When spinel MgSc2Se4 (Fd-3m) is calculated with G0W0 from r²SCAN (with r²SCAN's spin-orbit coupling added), the calculated minimum direct band gap (G0W0+SOC) is 2.64 eV and the calculated difference between the direct and fundamental band gaps (G0W0+SOC) is 0.00 eV.
When NaSrSnNbO6 (F-43m) is calculated with G0W0 from r²SCAN (with r²SCAN's spin-orbit coupling added), the calculated minimum direct band gap (G0W0+SOC) is 5.48 eV and the calculated difference between the direct and fundamental band gaps (G0W0+SOC) is 0.00 eV.
We ran G0W0 from r²SCAN (with r²SCAN's spin-orbit coupling added) on SrMg2Bi2 (P-3m1) and found that its calculated minimum direct band gap (G0W0+SOC) is 0.83 eV and its calculated difference between the direct and fundamental band gaps (G0W0+SOC) is 0.00 eV.
We ran G0W0 from r²SCAN (with r²SCAN's spin-orbit coupling added) on orthorhombic Ba4 O1 P2 (No. 64) and found that its calculated minimum direct band gap (G0W0+SOC) is 1.85 eV and its calculated difference between the direct and fundamental band gaps (G0W0+SOC) is 0.00 eV.
When monoclinic Al1 Ga2 Te3 (No. 12) is calculated with G0W0 from r²SCAN (with r²SCAN's spin-orbit coupling added), the calculated minimum direct band gap (G0W0+SOC) is 2.25 eV and the calculated difference between the direct and fundamental band gaps (G0W0+SOC) is 0.04 eV.
We ran G0W0 from r²SCAN (with r²SCAN's spin-orbit coupling added) on defect chalcopyrite zinc indium selenide and found that its calculated minimum direct band gap (G0W0+SOC) is 2.09 eV and its calculated difference between the direct and fundamental band gaps (G0W0+SOC) is 0.00 eV.
When tetragonal Ag1 In1 Te4 Zn2 (No. 82) is calculated with G0W0 from r²SCAN (with r²SCAN's spin-orbit coupling added), the calculated minimum direct band gap (G0W0+SOC) is 1.24 eV and the calculated difference between the direct and fundamental band gaps (G0W0+SOC) is 0.00 eV.
We ran G0W0 from r²SCAN (with r²SCAN's spin-orbit coupling added) on cubic O3 Pb2 Rb2 (No. 199) and found that its calculated minimum direct band gap (G0W0+SOC) is 2.56 eV and its calculated difference between the direct and fundamental band gaps (G0W0+SOC) is 0.00 eV.